DFT results

rhombohedral ZnBa<sub>3</sub>O<sub>4</sub>(11-20) surface in No. 167 by r2SCAN+rVV10 → surface energy 0.92 J/m²
orthorhombic IrGd(010) surface in No. 63 by DFT (r2SCAN) → work function 3.19 eV
orthorhombic Sn<sub>2</sub>Zn<sub>3</sub>O<sub>7</sub> in No. 36 by hybrid DFT (HSE06) → calculated least direct gap 2.99 eV
Ta3Te2 in I4/mmm by r2SCAN+D4 → volume 22.6 Å³ per atom
tetragonal ZnCa<sub>2</sub>N<sub>2</sub> in No. 139 by Boltzmann equation in r2SCAN → share of the lattice thermal conductivity that is tunnelling between modes at 300 K by the Boltzmann equation in r2SCAN 1.71 %, ratio of the lattice thermal conductivity in r2SCAN at 300 K in the best direction to that in the worst 1.4, lattice thermal conductivity in r2SCAN at 300 K in the worst direction 10.64 W/(m K), mean width of the phonons, as a share of their frequency, in r2SCAN at 300 K 1.4 %, mean lattice thermal conductivity at 300 K by the Boltzmann equation in r2SCAN 12.07 W/(m K)
Ga2GeTe in I-42d, gap: HSE06, wavelength: 589, thickness: 500 by r2SCAN with independent particles and HSE06's gap, where absorption reaches 1 per μm → photon energy at which absorption reaches 1 per μm 1.06 eV
rhombohedral NbHf<sub>2</sub>C in No. 166 by DFT (r2SCAN) → volume 16.9 Å³ per atom
selenospinel Rh<sub>2</sub>CuSe<sub>4</sub>(111) surface by r2SCAN+rVV10 → surface energy 1.00 J/m²